1. InGeBr₃ (P1̄), neutral germanium vacancy, 30-atom simulation cell: GGA-PBEsol mean radial displacement of the defect's first coordination shell (positive outward) 0.143 Å, largest displacement of a host atom 0.808 Å
2. Co2AgAl2 (R3m), neutral Co-on-Ag antisite, 35-atom cell: r²SCAN mean radial displacement of the defect's first coordination shell (positive outward) -0.048 Å, largest displacement of a host atom 0.076 Å
3. InGa2As3 (Pmm2), neutral Ga vacancy (site 2 of 3), 24-atom cell: r²SCAN mean radial displacement of the defect's first coordination shell (positive outward) -0.273 Å, largest displacement of a host atom 0.454 Å
4. zinc tin oxide (Zn₃Sn₂O₇) (Cmc2₁), neutral tin vacancy, 48-atom simulation cell: r²SCAN mean radial displacement of the defect's first coordination shell (positive outward) 0.193 Å, largest displacement of a host atom 0.522 Å
5. Zr5S8 (R-3m), neutral Zr vacancy (site 2 of 3), 26-atom cell: r²SCAN mean radial displacement of the defect's first coordination shell (positive outward) 0.026 Å, largest displacement of a host atom 0.077 Å
6. intermetallic FeCo₂Pt (P4/mmm), neutral iron vacancy, 32-atom simulation cell: r²SCAN mean radial displacement of the defect's first coordination shell (positive outward) -0.030 Å, largest displacement of a host atom 0.088 Å
7. ordered Hf₀.₅Ti₀.₅C (P4/nmm), neutral carbon vacancy (next to 1 Hf and 5 Ti), 32-atom simulation cell: r²SCAN mean radial displacement of the defect's first coordination shell (positive outward) 0.097 Å, largest displacement of a host atom 0.110 Å
8. lanthanum indium antimonide (La₁₀In₃Sb₃) (P6̄2m), neutral antimony vacancy, 32-atom simulation cell: r²SCAN mean radial displacement of the defect's first coordination shell (positive outward) -0.010 Å, largest displacement of a host atom 0.198 Å
9. Fe4CoAl (P4/mmm), neutral Fe-on-Al antisite, 24-atom cell: r²SCAN mean radial displacement of the defect's first coordination shell (positive outward) -0.012 Å, largest displacement of a host atom 0.054 Å
10. intermetallic Pt₆AuCu₅ (Immm), neutral antisite platinum on the copper sublattice (site 2 of 3), 36-atom simulation cell: r²SCAN mean radial displacement of the defect's first coordination shell (positive outward) 0.032 Å, largest displacement of a host atom 0.058 Å
11. intermetallic CsRbMg₂Bi₂ (P4mm), neutral bismuth vacancy (site 1 of 2), 24-atom simulation cell: r²SCAN mean radial displacement of the defect's first coordination shell (positive outward) -0.098 Å, largest displacement of a host atom 0.099 Å
12. Pt₅S₅Se₃Te₂ (P3m1), neutral antisite platinum on the selenium sublattice (site 2 of 3), 45-atom simulation cell: r²SCAN+D3(BJ) (remark: doubtful: the result may have an error that comes from the set-up or the analysis) mean radial displacement of the defect's first coordination shell (positive outward) -0.089 Å